Calculations on Se on Si's site next to Se on Si's site in diamond cubic Si [Fd-3m] (charge 0) with DFT-r2SCAN (remark: such values missed their lab check; one k-point can split like atoms by about 0.3 eV; the frozen core may make Si's shifts 10 to 20% too large) yield an average initial-state Si 2p core-level shift (CLS, binding-energy scale) from pristine bulk for 2 atoms in the shell 3.1 Å from the defect center, lower in value of the shell's 2 environments of 0.57 eV, an initial-state Si 2p core-level binding energy shift relative to the pristine crystal, averaged over 2 atoms at 3.1 Å from the defect center (higher value of 2 inequivalent site types at that distance) of 0.64 eV, a Si 2p core-electron binding energy shift ΔCEBE referenced to defect-free bulk (initial-state model, mean of 2 atoms at a distance of 3.2 Å from the defect centre) of 0.57 eV, a Si 2p core-electron binding energy shift ΔCEBE referenced to defect-free bulk (initial-state model, mean of 4 atoms at a distance of 4.0 Å from the defect centre) of 0.16 eV, a Si 2p core-electron binding energy shift ΔCEBE referenced to defect-free bulk (initial-state model, mean of 4 atoms at a distance of 4.9 Å from the defect centre) of 0.02 eV and a Si 2p core-electron binding energy shift ΔCEBE referenced to defect-free bulk (initial-state model, mean of 2 atoms at a distance of 5.0 Å from the defect centre) of 0.02 eV.
Calculations on the P_C–V_C complex in 4H-silicon carbide (4H polytype, -1 charge state, C site with 4 Si neighbors at 1.88–1.90 Å) with DFT-r2SCAN (remark: such values missed their lab check; the frozen core may make Si's shifts 10 to 20% too large) yield a Si 2p binding energy shift relative to defect-free bulk in the initial-state approximation (single atom 2.1 Å from the defect centre) of -0.41 eV, an initial-state Si 2p core-level binding-energy shift relative to the perfect crystal (single atom 2.2 Å from the defect center, lower value of the 2 inequivalent sites at that distance) of -0.43 eV, a Si 2p BE shift vs. defect-free bulk in the initial-state approximation (single atom 2.2 Å from the defect centre, higher-valued of 2 environments at this distance) of -0.21 eV, a Si 2p binding energy shift relative to defect-free bulk in the initial-state approximation (single atom 2.3 Å from the defect centre) of -0.82 eV, a Si 2p core-electron binding energy shift ΔCEBE referenced to defect-free bulk (initial-state model, mean of 2 atoms at a distance of 3.4 Å from the defect centre) of -0.93 eV and an initial-state Si 2p core-level binding-energy shift relative to the perfect crystal (single atom 4.6 Å from the defect center, lower value of the 2 inequivalent sites at that distance) of -0.92 eV.
Calculations on the Sn_Si–O_i complex in quartz (silica) [#154] (in the q = 0 charge state) with DFT-r2SCAN (remark: such values missed their lab check) yield a Si 2p binding energy shift relative to defect-free bulk in the initial-state approximation (single atom 3.0 Å from the defect centre) of -0.21 eV, an O 1s binding energy shift relative to defect-free bulk in the initial-state approximation (single atom 3.0 Å from the defect centre) of -0.11 eV, an O 1s binding energy shift relative to defect-free bulk in the initial-state approximation (single atom 3.1 Å from the defect centre) of -0.07 eV, an O 1s binding energy shift relative to defect-free bulk in the initial-state approximation (single atom 3.2 Å from the defect centre) of 0.27 eV, an O 1s binding energy shift relative to defect-free bulk in the initial-state approximation (single atom 3.5 Å from the defect centre) of 0.15 eV and a Si 2p binding energy shift relative to defect-free bulk in the initial-state approximation (single atom 3.6 Å from the defect centre) of -0.01 eV.
Calculations on P_Si in zinc-blende SiGe [#216] (atomically ordered alloy, defect with charge q = +1) with DFT-r2SCAN (remark: such values missed their lab check; metastable, as the same atoms form a lower defect; one k-point can split like atoms by about 0.3 eV; the frozen core may make Si's shifts 10 to 20% too large) yield a Si 2p core-electron binding energy shift ΔCEBE referenced to defect-free bulk (initial-state model, mean of 11 atoms at a distance of 3.9 Å from the defect centre) of 0.29 eV.